Computed values

DFT-r2SCAN run on amorphous Ga-Zn oxide (Ga:Zn = 1:2), 10 non-hydroxyl O atoms (those within 4 Å of the defect) at interstitial H (charge -1; as a hydroxyl; nearest metals Ga at 2.4 Å, Zn at 2.4 Å, Zn at 2.5 Å, Zn at 2.6 Å and Zn at 2.7 Å) (remark: not checked against measurements; a learned potential made the glass; metals trap two of the electrons, and in HSE06 such forms are almost never as stable as charge +1; without the cell's charged background, about 0.2 eV higher per unit of positive charge) finished: mean initial-state O 1s binding-energy shift (relative to the same atoms without the defect) = 0.11 eV
DFT-r2SCAN run on amorphous Ga-Zn oxide (Ga:Zn = 2:1), 11 O atoms (those within 4 Å of the defect) at an O vacancy (charge 0; the missing O was bonded to 3 Ga; nearest metals Ga at 1.4 Å, Ga at 1.9 Å, Ga at 2.7 Å, Zn at 3.2 Å and Ga at 3.5 Å) (remark: not checked against measurements; a learned potential made the glass) finished: mean initial-state O 1s binding-energy shift (relative to the same atoms without the defect) = -0.34 eV